Calculated properties

When rhombohedral Br6 Pu1 Th1 (space group R-3) is calculated with r2SCAN+rVV10, the calculated electronic band gap is 0.4 eV.

We ran DFT (r2SCAN) on orthorhombic Al1 Mo6 W5 (space group Immm) and found that its calculated electronic band gap is 0.0 eV.

We ran hybrid DFT (HSE06) on orthorhombic Mg3 Si3 Sr1 (space group Cmcm) and found that its calculated electronic band gap is 0.0 eV.

We ran hybrid DFT (HSE06) on tetragonal Br1 Cl2 Ge1 I1 Tl2 (space group I4mm) and found that its calculated electronic band gap is 1.9 eV.

When rhombohedral F6 Ge1 K2 Zn1 (space group R-3) is calculated with DFT (r2SCAN), the calculated electronic band gap is 3.8 eV.

We ran hybrid DFT (HSE06) on monoclinic Br6 Cl2 Ga2 Pd1 (space group C2/m) and found that its calculated electronic band gap is 2.8 eV.

When monoclinic Au1 Pt1 Se4 (space group C2/m) is calculated with r2SCAN+rVV10, the calculated electronic band gap is 0.0 eV.

When orthorhombic Ga2 Mn1 O8 Pu1 (space group Cmmm) is calculated with hybrid DFT (HSE06), the calculated electronic band gap is 1.9 eV.

We ran r2SCAN+rVV10 on rhombohedral Ga1 O8 Pt3 (space group R-3m) and found that its calculated electronic band gap is 0.0 eV.

We ran hybrid DFT (HSE06) on K3La2ErSe6 (space group C2/m) (remark: 4f levels left out) and found that its calculated electronic band gap is 2.9 eV.

We ran hybrid DFT (HSE06) on triclinic C₃H₁₂N₁₂O₂ (space group P-1) and found that its calculated electronic band gap is 4.5 eV.

When monoclinic Br1 Cl2 La1 (space group P2₁/m) is calculated with r2SCAN+rVV10, the calculated electronic band gap is 4.0 eV.

When trigonal Au1 In1 Sb1 (space group P3m1) is calculated with r2SCAN+rVV10, the calculated electronic band gap is 0.0 eV.

When orthorhombic K1 O12 P3 Zn4 (space group Pccn) is calculated with DFT (r2SCAN), the calculated electronic band gap is 4.2 eV.

We ran hybrid DFT (HSE06) on monoclinic Ca1 Cl8 Mg2 Sn1 (space group P2/m) and found that its calculated electronic band gap is 4.3 eV.

We ran hybrid DFT (HSE06) on orthorhombic Cl1 Te2 U1 (space group Cmcm) and found that its calculated electronic band gap is 0.1 eV.

When Au4InSn2Sb (space group I4/mmm) is calculated with hybrid DFT (HSE06), the calculated electronic band gap is 0.0 eV.

We ran hybrid DFT (HSE06) on NbI5 (space group P-1) and found that its calculated electronic band gap is 1.3 eV. Experiment gives NbI5 (phase not stated) a band gap of 1.0 eV.

We ran hybrid DFT (HSE06) on CsVBr3 (space group P63/mmc) and found that its calculated electronic band gap is 4.1 eV.

We ran hybrid DFT (HSE06) on monoclinic Br1 I2 Rb1 Sn1 (space group P2₁/m) and found that its calculated electronic band gap is 3.1 eV.

We ran hybrid DFT (HSE06) on monoclinic K4 O6 (space group Cc) and found that its calculated electronic band gap is 0.3 eV.

We ran DFT (r2SCAN) on tetragonal In1 Ni2 Pt9 (space group P4/mmm) and found that its calculated electronic band gap is 0.0 eV.

We ran hybrid DFT (HSE06) on monoclinic La2 Na3 Nd1 Te6 (space group C2/m) (remark: 4f levels left out) and found that its calculated electronic band gap is 1.9 eV.

When monoclinic P1 Rh1 Sb1 (space group P2₁/c) is calculated with hybrid DFT (HSE06), the calculated electronic band gap is 0.7 eV.